HISS gives a Si-centred dangling bond with mixed Si₂O back-bonding near SiO2 on Si-strained Si0.75Ge0.25(001) (0.7 Å into the Si0.75Ge0.25 from interface 2, total charge +1, reaction: among the atoms of Si-H + H on an anion, a step that breaks O-H and forms H-H) (remark: one path at one site in one model; the H2 is bound to the site; the same calculation in HSE06 missed its lab check) an initial state energy (E_IS) with respect to the isolated neutral DB, gaseous H2 and a hole at the Si0.75Ge0.25 valence band edge of -0.20 eV and an energy of the final state with respect to the bare neutral dangling bond, a free H2 molecule and a hole at the Si0.75Ge0.25 valence band maximum of -0.02 eV.